DFT results

| Formula | Space group | Case | Theory | Lattice thermal conductivity [W/(m K)] | Isotopically pure lattice thermal conductivity [W/(m K)] | Lattice thermal conductivity in 100 nm grains [W/(m K)] | Lattice thermal diffusivity [mm²/s] | Isochoric heat capacity [MJ/(m³ K)] | Heat capacity weighted anharmonic linewidth percent of frequency |
|---|---|---|---|---|---|---|---|---|---|
| Rb2CeO3 | C2/m | at 300 K | DFT-r2SCAN | 1.3 | 1.3 | 1.2 | 0.66 | 1.94 | 5.7 |
| SrZnB2O5 | C2 | at 300 K | DFT-r2SCAN | 3.1 | 3.1 | 2.3 | 1.4 | 2.26 | 3.8 |